Calculated properties

| formula | symmetry | theory | elastic constant C13 [GPa] | elastic constant C33 [GPa] | elastic constant C44 [GPa] | largest spin moment on one atom [μB] | Poisson's ratio (Hill average) | longitudinal speed of sound in a polycrystal [km/s] |
|---|---|---|---|---|---|---|---|---|
| Ni5 Pd1 | #189 | GGA-PBEsol | 153.5 | 356.9 | 58.23 | 0.705 | 0.349 | 5.677 |